First-principles data

| Compound | Symmetry | Case | Functional | Remark | Net spin moment of the cell [μB] | Largest spin moment on one atom [μB] |
|---|---|---|---|---|---|---|
| ZnMg3Si4N8 | P1, triclinic | O atom occupying a N lattice site (site 2 of 8), dopant: O, 6.25% | mBJ | - | 1 | 0.253 |
| Hf2SnS4Se2 | P3m1 | P substituting for S (site 4 of 4), 1 in 16 | rVV10 | doubtful: the moment doesn't fit the electron count, so bands are partly filled on this k-mesh | 0.569 | 0.108 |
| NaBaGaF6 | P312 | neutral F interstitial, 27-atom cell | DFT-PBEsol | - | 1 | 0.559 |
| LiNbO3-type ZnTiO3 | R3c | Gd substituting for Ti, 1 in 8 | SCAN+rVV10 | - | 6 | 6.795 |